First-principles data

[GGA-PBEsol] Pd4Au5 (space group I4/mmm, No. 139), (1 0 0) facet, 17.0 Å thin film: average DOS within approximately ±0.2 eV of the Fermi level = 0.716 states/eV per atom
[HISS] Ti5Te4 (space group I4/m), (110) surface, 21.4 Å film: average DOS within approximately ±0.2 eV of the Fermi level = 0.511 states/eV per atom
[HSE06] Pd2Te3, (10-10) film, about 11 Å thick, with S for the outermost Te: average DOS within approximately ±0.2 eV of the Fermi level = 0.259 states/eV per atom
[LDA] Ti4VN4 (space group I4/m, No. 87), (0 0 1) facet, 8.4 Å thin film: average DOS within approximately ±0.2 eV of the Fermi level = 0.518 states/eV per atom
[HSE06] Nb4W2Mo3 (space group P-3m1), (11-20) surface, 9.0 Å film: average DOS within approximately ±0.2 eV of the Fermi level = 0.606 states/eV per atom
[r²SCAN+SOC] RhAl8 (space group I4/mmm, No. 139), (0 0 1) facet, 7.9 Å thin film (remark: doubtful): average DOS within approximately ±0.2 eV of the Fermi level = 0.349 states/eV per atom
[SOGGA] TiAu, film with its surfaces parallel to the (100) planes, about 14 Å thick, with silver in place of the outermost gold: average DOS within approximately ±0.2 eV of the Fermi level = 1.140 states/eV per atom, spin polarization ratio near the Fermi energy = 2.19 %, maximum local spin moment = 0.837 Bohr magnetons
[rev-vdW-DF2] Sc3Ru2Al (space group P4/mmm, No. 123): average DOS within approximately ±0.2 eV of the Fermi level = 0.515 states/eV per atom
[HISS] LaY4Al2 (space group R-3m, No. 166), (10-11) facet, 13.5 Å thin film: average DOS within approximately ±0.2 eV of the Fermi level = 0.922 states/eV per atom
[WC] PtNiCu6 (space group C2/m), (010) surface, 9.1 Å film (remark: doubtful): average DOS within approximately ±0.2 eV of the Fermi level = 0.539 states/eV per atom
[GGA-PBEsol] Nb4C2SiGe (space group P-6m2, No. 187), (11-20) facet, 4.8 Å thin film: average DOS within approximately ±0.2 eV of the Fermi level = 0.435 states/eV per atom
[r²SCAN] ordered Sr1.5Ca0.5Zn (space group P4mm, No. 99), (1 1 0) facet, 8.1 Å thin film (remark: doubtful): average DOS within approximately ±0.2 eV of the Fermi level = 0.910 states/eV per atom
[SOGGA] YFe2GeP (space group I4mm, No. 107): average DOS within approximately ±0.2 eV of the Fermi level = 0.612 states/eV per atom
[r²SCAN+rVV10] Ca3NiAl3Si2 (space group P-62m, No. 189), (10-10) facet, 17.7 Å thin film: average DOS within approximately ±0.2 eV of the Fermi level = 0.533 states/eV per atom
[r²SCAN+rVV10] WRu5 (space group P-62m, No. 189), (10-10) facet, 8.2 Å thin film: average DOS within approximately ±0.2 eV of the Fermi level = 1.209 states/eV per atom
[HSE06] NbVMo3 (space group Cmcm, No. 63), (1 1 0) facet, 8.5 Å thin film: average DOS within approximately ±0.2 eV of the Fermi level = 0.525 states/eV per atom
[r²SCAN] CaLa2Ir (space group R-3m, No. 166): average DOS within approximately ±0.2 eV of the Fermi level = 0.918 states/eV per atom, average vF = 3.305 10⁵ m/s, polycrystalline shear modulus in the Voigt-Reuss-Hill approximation = 10.79 GPa, E_VRH = 28.29 GPa, elastic modulus C11 = 55.23 GPa, elastic modulus C12 = 20.73 GPa
[HSE06] MgTi2Ir2, film with its surfaces parallel to the (101) planes, about 11 Å thick, orientation given in the ordered crystal's axes, with rhodium in place of the outermost iridium: average DOS within approximately ±0.2 eV of the Fermi level = 0.499 states/eV per atom
[r²SCAN] Ta4FePt (space group P4/mcc, No. 124), (1 0 1) facet, 5.9 Å thin film: average DOS within approximately ±0.2 eV of the Fermi level = 1.024 states/eV per atom
[r²SCAN] Sc2Ti2Sn2O (space group I4/mmm, No. 139), (1 0 0) facet, 10.3 Å thin film: average DOS within approximately ±0.2 eV of the Fermi level = 0.988 states/eV per atom
[r²SCAN+D3(BJ)-ATM] Rh2ZnSn4 (space group R-3m), (10-11) surface, 11.1 Å film (remark: doubtful): average DOS within approximately ±0.2 eV of the Fermi level = 0.507 states/eV per atom
[GGA-PBEsol] NbW4Mo (space group C2/m, No. 12), (1 0 0) facet, 3.9 Å thin film: average DOS within approximately ±0.2 eV of the Fermi level = 1.015 states/eV per atom
[r²SCAN+SOC] Ca2LaAu2 (space group P4/mbm), (100) surface, 11.8 Å film (remark: doubtful): average DOS within approximately ±0.2 eV of the Fermi level = 0.712 states/eV per atom
[GGA-PBEsol] Co6Pd (space group I4/mmm, No. 139): average DOS within approximately ±0.2 eV of the Fermi level = 1.087 states/eV per atom, spin polarization ratio near the Fermi energy = -72.01 %, polycrystalline shear modulus in the Voigt-Reuss-Hill approximation = 105.0 GPa, E_VRH = 273.8 GPa, elastic modulus C11 = 406.7 GPa, elastic modulus C12 = 91.38 GPa
[r²SCAN] W4AlSe8 (space group F-43m), (001) surface, 15.2 Å film: average DOS within approximately ±0.2 eV of the Fermi level = 0.455 states/eV per atom
[GGA-PBEsol] In5S7 (space group C2/m), (110) surface, 3.6 Å film: average DOS within approximately ±0.2 eV of the Fermi level = 0.385 states/eV per atom
[GGA-PBEsol] CaMgAu2 (space group R-3m), (11-20) surface, 9.3 Å film: average DOS within approximately ±0.2 eV of the Fermi level = 0.432 states/eV per atom
[HISS] BaRuIrAs2 (space group I-4m2, No. 119), (1 0 0) facet, 4.1 Å thin film: average DOS within approximately ±0.2 eV of the Fermi level = 0.330 states/eV per atom
[HSE06] Y5HfP6 (space group C2/m, No. 12), (0 1 0) facet, 11.7 Å thin film: average DOS within approximately ±0.2 eV of the Fermi level = 0.181 states/eV per atom
[optB88-vdW] Hf3NbC2Si2 (space group P3m1, No. 156), (11-20) facet, 4.8 Å thin film: average DOS within approximately ±0.2 eV of the Fermi level = 0.735 states/eV per atom
[r²SCAN] SrSc4Zn5 (space group P4/mmm), (110) surface, 7.2 Å film: average DOS within approximately ±0.2 eV of the Fermi level = 0.820 states/eV per atom
[GGA-PBEsol] Ag5Cu (space group P4/mmm, No. 123), (1 1 0) facet, 8.1 Å thin film (remark: doubtful): average DOS within approximately ±0.2 eV of the Fermi level = 0.308 states/eV per atom